r²SCAN run on amorphous InGaZnO4 (a-InGaZnO4), 12 non-hydroxyl O atoms (those within 4 Å of the defect) at interstitial H (charge +1; as a hydroxyl; nearest metals In at 2.6 Å, In at 2.7 Å, Ga at 3.0 Å, Ga at 3.0 Å and Zn at 3.4 Å) (remark: not checked against measurements; a learned potential made the glass; without the cell's charged background, about 0.2 eV higher per unit of positive charge) finished: mean O 1s binding energy shift in the initial-state approximation, relative to the same atoms without the defect = -0.04 eV
PBEsol run on (101) facet of SiO2 (α-cristobalite) terminated by NH2 at an areal density of 4.9 nm⁻², band of the symmetric N-H stretch of weakly hydrogen-bonded NH2 bonded to Si (the lower in wavenumber of 2 such; 4 modes per cell) at the reacting site before the step N-H* + HfCl4 → N-HfCl3* + HCl, 1.6 nm² per periodic cell (remark: not checked against measurements; one of several forms of this termination) finished: IIR per cell (E ⊥ surface) = 12 km/mol